DFT results

Within the study of adsorption in BEEF-vdW (on RPBE's structures), the (110) surface of Ti2Be2Ga (P4/mbm) (slab: large) is found to have a spread of the adsorption energy of H over BEEF-vdW's ensemble of 0.10 eV.
Within the study of adsorption in BEEF-vdW (on RPBE's structures), TaMo$_{2}$Be$_{2}$ (110) (P4/mbm, no. 127) is found to have a spread of the adsorption energy of H over BEEF-vdW's ensemble of 0.06 eV.
LiHfNi$_{4}$ (100) (F$\bar{4}$3m, no. 216) was studied in the study of adsorption in BEEF-vdW (on RPBE's structures), where its spread of the adsorption energy of H over BEEF-vdW's ensemble equals 0.07 eV, its spread of the adsorption energy of Cl over BEEF-vdW's ensemble equals 0.14 eV and its spread of the adsorption energy of H less that of Cl over BEEF-vdW's ensemble equals 0.16 eV.
Within the study of adsorption in BEEF-vdW (on RPBE's structures), the (100) surface of BaPt4Ge12 (Im-3) (slab: large) is found to have a spread of the adsorption energy of H over BEEF-vdW's ensemble of 0.15 eV, a spread of the adsorption energy of CO over BEEF-vdW's ensemble of 0.15 eV and a spread of the adsorption energy of H less that of CO over BEEF-vdW's ensemble of 0.26 eV.
ZrTiMo (110) (I4mm, no. 107) (slab: large) was studied in the study of adsorption in BEEF-vdW (on RPBE's structures), where its spread of the adsorption energy of H over BEEF-vdW's ensemble equals 0.05 eV.
Within the study of adsorption in BEEF-vdW (on RPBE's structures), the (112) surface of Ho3Pd7Si4 (C2/m) is found to have a spread of the adsorption energy of H over BEEF-vdW's ensemble of 0.06 eV, a spread of the adsorption energy of O over BEEF-vdW's ensemble of 0.29 eV and a spread of the adsorption energy of H less that of O over BEEF-vdW's ensemble of 0.30 eV.
AlB2-type VB$_{2}$ (10$\bar{1}$1) (P6/mmm, no. 191) was studied in the study of adsorption in BEEF-vdW (on RPBE's structures), where its spread of the adsorption energy of H over BEEF-vdW's ensemble equals 0.06 eV.
Sc$_{2}$Hf$_{2}$N$_{3}$ (001) (C2/m, no. 12) was studied in the study of adsorption in BEEF-vdW (on RPBE's structures), where its spread of the adsorption energy of H over BEEF-vdW's ensemble equals 0.13 eV.
Sr$_{2}$Pt$_{2}$Ga (11$\bar{1}$) (C2/c, no. 15) was studied in the study of adsorption in BEEF-vdW (on RPBE's structures), where its spread of the adsorption energy of H over BEEF-vdW's ensemble equals 0.07 eV, its spread of the adsorption energy of CO over BEEF-vdW's ensemble equals 0.16 eV and its spread of the adsorption energy of H less that of CO over BEEF-vdW's ensemble equals 0.14 eV.
Within the study of adsorption in BEEF-vdW (on RPBE's structures), Hf$_{5}$Si$_{3}$ (0001) (P6$_{3}$/mcm, no. 193) is found to have a spread of the adsorption energy of H over BEEF-vdW's ensemble of 0.09 eV.
HfTi$_{5}$N$_{5}$ (010) (C2/m, no. 12) was studied in the study of adsorption in BEEF-vdW (on RPBE's structures), where its spread of the adsorption energy of H over BEEF-vdW's ensemble equals 0.13 eV.
Hf$_{3}$CSb (010) (Cmcm, no. 63) was studied in the study of adsorption in BEEF-vdW (on RPBE's structures), where its spread of the adsorption energy of H over BEEF-vdW's ensemble equals 0.10 eV.
Within the study of adsorption in BEEF-vdW (on RPBE's structures), RbAu$_{2}$In$_{5}$ (103) (Immm, no. 71) is found to have a spread of the adsorption energy of H over BEEF-vdW's ensemble of 0.10 eV, a spread of the adsorption energy of CO over BEEF-vdW's ensemble of 0.15 eV and a spread of the adsorption energy of H less that of CO over BEEF-vdW's ensemble of 0.08 eV.
Ta$_{2}$GaC MAX phase (10$\bar{1}$1) (P6$_{3}$/mmc, no. 194) (slab: large) was studied in the study of adsorption in BEEF-vdW (on RPBE's structures), where its spread of the adsorption energy of H over BEEF-vdW's ensemble equals 0.06 eV.
ScHf$_{2}$N$_{3}$ (0001) (P$\bar{3}$m1, no. 164) was studied in the study of adsorption in BEEF-vdW (on RPBE's structures), where its spread of the adsorption energy of H over BEEF-vdW's ensemble equals 0.12 eV.
Fe$_{3}$Ge (111) (Pm$\bar{3}$m, no. 221) was studied in the study of adsorption in BEEF-vdW (on RPBE's structures), where its spread of the adsorption energy of H over BEEF-vdW's ensemble equals 0.07 eV, its spread of the adsorption energy of O over BEEF-vdW's ensemble equals 0.20 eV and its spread of the adsorption energy of H less that of O over BEEF-vdW's ensemble equals 0.19 eV.